Calculations on B8 barium monoxide (under uniaxial strain of -0.8% in the [1-100] direction) with SevenNet-l3i5+D3(BJ) (machine-learned potential) yield an energy relative to the unstrained cell of 0.331 meV/atom and a uniaxial stress, positive in tension of -0.633 GPa.

Calculations on TiO2-II (space group Pbcn) with SCAN yield a hole mass (harmonic mean over directions) of 1.535 m_e. As measured, TiO2 (anatase, I41/amd) has a hole mass of 0.8 m_e (298 K).

With PW91, we obtain for a sheet of Ge<sub>2</sub>P<sub>2</sub>Te (strained +1.2% along both in-plane axes) (remark: doubtful) a density of states within about 0.2 eV of the Fermi level of 0.400 states/eV per atom.

Calculations on Co2GeSi (space group P21) (-1% biaxial strain in the (001) plane) with DFT (PBEsol) yield a volume of 11.2 Å³ per atom.

With MACE-MPA-0 (machine-learned potential), we obtain for Ge<sub>3</sub>Si<sub>3</sub>N<sub>8</sub> (space group R3) a bulk modulus of 215 GPa.

With r2SCAN meta-GGA, we obtain for Ba<sub>3</sub>V<sub>2</sub>O<sub>7</sub> (space group I4/mmm) a largest spin moment on one atom of 0.940 μB.

With revPBE+D3(BJ), we obtain for a sheet of Ga<sub>2</sub>SeS a calculated smallest direct gap of 2.428 eV.

Calculations on Mo<sub>4</sub>Se<sub>3</sub>Te<sub>5</sub> (space group P3m1) (strained +3.38% in shear between [1-100] and [0001]) with rev-vdW-DF2 yield an energy relative to the unstrained cell of 1.408 meV/atom and a shear stress of 0.377 GPa.

With PBE+U, we obtain for LuCr<sub>3</sub>Fe<sub>4</sub>O<sub>12</sub> (space group C2/m) a lattice constant a of 10.35 Å, a lattice constant b of 7.748 Å, a lattice constant c of 7.351 Å and a β of the conventional cell of 133.9 °.

Calculations on cadmium pyrotantalate (Cd<sub>2</sub>Ta<sub>2</sub>O<sub>7</sub>) (space group Fd-3m) with DFT (PBEsol) yield a shear modulus (Hill average) of 87.10 GPa, a Young's modulus (Hill average) of 222.7 GPa, an elastic constant C11 of 274.3 GPa, an elastic constant C12 of 113.7 GPa and an elastic constant C44 of 91.95 GPa.

Calculations on CuNi<sub>3</sub>Sn<sub>2</sub>Bi (space group Cm) (under uniaxial strain of -2% in the [001] direction) with PET-OMat-S (machine-learned potential) yield an energy relative to the unstrained cell of 1.494 meV/atom and a uniaxial stress, positive in tension of -1.425 GPa.

With LAK, we obtain for GeZrO4 (space group P21/c) (remark: doubtful: it includes the strain energy of another functional's geometry) an energy relative to the P-4m2 structure of -184.3 meV/atom.

Calculations on WSnS<sub>4</sub> (space group P-6m2) with PET-OMat-S (machine-learned potential) (remark: doubtful: it includes the strain energy of another functional's geometry) yield a formation energy of -0.33 eV per atom.

With rVV10, we obtain for Sn5C4Ge (space group R3m) a density of states within about 0.2 eV of the Fermi level of 0.253 states/eV per atom.

Calculations on MnAu<sub>2</sub> (space group I4/mmm) (at 10 gigapascals) with DFT (PBEsol) yield a net magnetic moment of 1.32 μB per atom. Experiment gives MnAu2 (tetragonal, I4/mmm) at ambient pressure a saturation moment per atom of 1.16 μB (in a saturating field, field-induced ferromagnetic state, extrapolated to infinite field and 0 K, magnetization).

With MACE-MPA-0 (machine-learned potential), we obtain for PdPtNi2 (space group Cmmm) (remark: without LO-TO splitting) a highest zone-center phonon frequency of 246 cm⁻¹.

With DFT-LDA, we obtain for SnGe<sub>4</sub>Si<sub>7</sub> (space group Cm) (remark: doubtful: it includes the strain energy of another functional's geometry) a formation energy of 0.06 eV per atom.

Calculations on B2 MgLi (space group Pm-3m) with DFT (PBE) yield a density of states within about 0.2 eV of the Fermi level of 0.415 states/eV per atom, a mean Fermi velocity of 9.253 10⁵ m/s, a shear modulus (Hill average) of 19.87 GPa, a Young's modulus (Hill average) of 48.40 GPa and an elastic constant C44 of 34.79 GPa.

Calculations on Hf<sub>3</sub>NbO<sub>8</sub> (space group P-4m2) with r2SCAN+rVV10 (remark: doubtful: the average over energy may be far from the value at the Fermi level itself, and can even change the other way) yield a density of states within about 0.4 eV of the Fermi level of 0.257 states/eV per atom.

With r2SCAN+rVV10, we obtain for AlBN<sub>2</sub> (space group Pmm2) (at 1.5 gigapascals) a calculated smallest direct gap of 3.412 eV.

With DFT (PBE), we obtain for ScSn<sub>3</sub>Si<sub>4</sub> (space group Pm-3m) a density of states within about 0.2 eV of the Fermi level of 0.612 states/eV per atom.

Calculations on Tl<sub>3</sub>NbSe<sub>4</sub> (space group I-43m) with DFT (PBE) yield a volume of 32.3 Å³ per atom.

With SevenNet-0 (machine-learned potential), we obtain for Ba<sub>2</sub>TiZrO<sub>6</sub> (space group P4/mmm) a volume of 14.3 Å³ per atom.

With DFT (PBEsol), we obtain for CsAu<sub>3</sub>Se<sub>2</sub> (space group P-3m1) (in the unit cell of CsAu<sub>3</sub>S<sub>2</sub>) a mean distance to the nearest neighbour of 2.649 Å and a mean distance from the Se site to its 3 nearest neighbours of 2.448 Å.